- Cd3Zn2Se3STe in Cm, monoclinic: CHGNet 0.3.0+D3(BJ) (machine-learned potential) lowest zone-centre optic mode frequency (negative when imaginary) 23.66 cm^-1
- Ba2ScVO6 in Fm-3m, cubic: LDA (remark: doubtful) harmonic average of the effective mass of holes over crystal directions 1.313 m0
- Pb3Cd2S2Se3 in R3m, rhombohedral: PET-OMat-S (machine-learned potential) lowest zone-centre optic mode frequency (negative when imaginary) 31.01 cm^-1
- ZrPtSn in F-43m, cubic, under uniaxial strain of +1.5% in the [001] direction: r2SCAN (remark: without LO-TO splitting) ω_max(Γ) 192 cm^-1
- BaGa4Zn3 in P4/mmm, tetragonal: vdW-DF-C09 atomic volume 20 Å³/atom
- Ti3AgN in P6_3/mmc, hexagonal: SCAN+rVV10 atomic volume 14 Å³/atom
- Mg3P2 in P-3m1: r2SCAN harmonic average of the effective mass of holes over crystal directions 0.357 m0, Voigt–Reuss–Hill shear modulus 30.44 GPa, VRH Young's modulus 79.25 GPa, elastic stiffness c11 126.2 GPa, elastic stiffness c12 57.68 GPa
- V3Mo2 in Fmmm, orthorhombic: MS2 DOS within ~0.4 eV of EF 1.072 states/eV per atom
- Cu5Ag3 in Amm2, orthorhombic: MACE-MPA-0 (machine-learned potential) formation energy 0.1 eV/atom
- CdPbSTe in Pmm2, orthorhombic: PET-OMAD-S (machine-learned potential) (remark: without LO-TO splitting) ω_max(Γ) 250 cm^-1
- Ti6InBi in P-6m2, hexagonal: HSE06 (remark: without LO-TO splitting) ω_max(Γ) 275 cm^-1
- zinc fluorotitanate (ZnTiF6) in Fm-3m, cubic: r2SCAN a 7.756 Å, volumetric mass density 3.235 g/cm^3, mean distance to the closest neighbouring atom 1.886 Å, minimum first-shell distance around F 1.868 Å, maximum first-shell bond length around fluorine 2.009 Å
- YRhPtPd in Pmmm, orthorhombic, fixed ScRhPtPd cell: r2SCAN λep 0.356, electron MFP at room temperature 6.481 nm
- ZrTiNi2Ge4 in P4mm, at 10 GPa: HISS DOS within ~0.2 eV of EF 0.341 states/eV per atom
- Ir4NiSi2 in R-3m, rhombohedral: HSE06 (remark: without LO-TO splitting) ω_max(Γ) 366 cm^-1
- Ga3AlN2As2 in Cm, monoclinic: PBEsol lowest zone-centre optic mode frequency (negative when imaginary) 56.56 cm^-1
- PtPdTe3S in P3m1, trigonal: rVV10 bulk modulus B0 58 GPa
- RaTiO3 in Pm-3m: r2SCAN volumetric mass density 8.044 g/cm^3, mean distance to the closest neighbouring atom 2.193 Å, a 4.050 Å, mean Ti-site bond distance (CN = 6) 2.025 Å
- Sc2InGaN4 in Amm2, orthorhombic, under uniaxial strain of -2.4% in the [100] direction: PBE0 calculated energy band gap 3.2 eV
- In3Al3PN5 in P3m1, trigonal: WC (remark: doubtful: it includes the strain energy of another functional's geometry) formation energy -0.6 eV/atom
- Hf2PtSe3STe2 in Cm, monoclinic, under biaxial strain of +1% in the (001) plane: M05 calculated Eg (direct) 1.819 eV
- ZrRhAs in F-43m, cubic: r2SCAN (remark: doubtful) electron effective mass m* 0.39 m0
- Y5Ag in P4/mmm, tetragonal: HSE06 DOS within ~0.2 eV of EF 1.311 states/eV per atom
- CaPt3P in P4mm, tetragonal: HSE06 lowest zone-centre optic mode frequency (negative when imaginary) 80.18 cm^-1